First-principles data

Within r²SCAN, Sr3O6P in Cmc21 is found to have an E above hull of 101 meV/atom, a cohesive energy of 5.45 eV atom⁻¹ and a D_calc of 4.03 g cm⁻³.